DFT results

compound	symmetry	system	method	remark	⁹¹Zr isotropic hyperfine coupling constant [MHz]
monoclinic ZrO2	P21/c	N on O's site next to interstitial H, charge -1, spin 1/2, on the O site with 3 Zr at a mean 2.09 Å, about C1 symmetry, nucleus: Zr with 7 O at 2.03 to 2.28 Å, 3.35 Å from the atom with the most spin	r²SCAN on HSE06 geometries	hardly checked against measurements for such a metal; this charge is never the stable one; much of the isotropic part may be the PAW potential's error; the isotropic part is numerically unsure by about 3 MHz; the orbital term is left out, and may be large; the isotropic part lacks core polarization; in a test radical the isotropic part was over 25% off the all-electron value	10.4